RPBE on r²SCAN geometries run on B2 Zr1 [P6/mmm, No. 191], Ir on the Zr site, Δμ_i ≤ 0 and vacancy E_f ≥ 0 as the only bounds on the rich limits, no limits from other compounds (remark: not checked against measurements; may not be converged with the cell's size) finished: solution energy (Zr-rich, Ir from bulk Ir) = 5.14 eV, solution energy (B-rich, Ir from bulk Ir) = 2.15 eV